Calculated properties

Task: estimate the r²SCAN+rVV10 result for a surface F atom (bonded to Hf, and to Zr of the adsorbate; 0.1 Å below the adsorbate-free surface's top heavy atom) beside intact adsorbed ZrCl4 on fluorinated m-HfO2(-111) at a coverage of 18.3 F atoms nm⁻² (coverage 0.76 per nm²) (remark: the surface is metastable, as it has a lower form; partly dissociated, with a bond stretched by over 18%).
Answer: bond length d(F-Hf) 2.03 Å and F–Zr bond length to the adsorbate 2.17 Å